Computed values

Formula; Space group; experimental value; Method; Calculated energy band gap [eV]
Mg5Zn3Ta4O18; P3; -; DFT-HSE06; 5.40
RbAc2CuTeSe3; Cmcm; -; DFT-HSE06; 1.67
La1 Pb2 Sn2; C2/m, No. 12; -; r²SCAN+rVV10; 0.00
F2 K1 N3 P2; P321, No. 150; -; DFT-HSE06; 6.23
ordered Rb0.5K0.5Cl; Fm-3m, No. 225; -; r²SCAN+rVV10; 5.83
Ba3In2I8; C2; -; DD-r²SCANH with spin-orbit coupling; 3.94
fergusonite LuNbO4; C2/c; -; DFT-HSE06; 5.23
TlAsF6; R-3; -; DFT-HSE06; 6.05
Ca3 Ga1 N3; Cm, No. 8; -; DFT-r2SCAN; 1.18
lutetium orthoborate; C2/m, No. 12; -; DFT-r2SCAN; 4.78
barium monogermanide; Cmcm, No. 63; -; DFT-HSE06; 0.00
Rb3GaF6; Fm-3m; -; DFT-r2SCAN; 6.85
I5 Pt1 Rh1 S1; P-1, No. 2; -; r²SCAN+rVV10; 0.58
Ga3 Rb1; I-4m2, No. 119; -; DFT-HSE06; 0.57
Cs1 In1 O2; I-42d, No. 122; -; DFT-r2SCAN; 2.43
Be1 F3 Tl1; Cmc21, No. 36; -; DFT-HSE06; 5.76
TlGe2I5; I4/mcm; -; DFT-HSE06; 1.61
Li5 Sr1; P6/mmm, No. 191; -; DFT-PBEsol; 0.00
F5 In1 Sn2; P-1, No. 2; -; DFT-HSE06; 3.33
caesium hydride; P-6m2, No. 187; CsH (Fm-3m): band gap = 4.4 eV (at zero pressure); DFT-HSE06; 3.58
As2 Ca1 Mg2; P-3m1, No. 164; -; GW (G0W0 from r²SCAN); 2.49
Li2BeZnP2; P4/nmm; -; DFT-r2SCAN; 1.27
Cs1 Si1 Te3 Zn1; C2/m, No. 12; -; DFT-PBEsol; 0.73
KIO2F2; Pca21; -; DFT-HSE06; 5.71
K3BP2; C2/c; -; DFT-HSE06; 2.41
Al1 Na1 Te4 Zn2; I-4, No. 82; -; DFT-HSE06; 2.01
F1 Hf1 N1; Pmmn, No. 59; -; DFT-HSE06; 3.47
As1 Ga2 H2 Sr1; Cm, No. 8; -; G0W0 with spin-orbit coupling; 1.59
C1 Hf5 Si3; P63/mcm, No. 193; -; r²SCAN+rVV10; 0.00
YAgS2; R-3m; -; DD-r²SCANH with spin-orbit coupling; 3.29
zinc titanium nitride; P-4m2, No. 115; -; DFT-HSE06; 2.68
La1 N2 Ti1; P4/nmm, No. 129; -; DFT-PBEsol; 0.00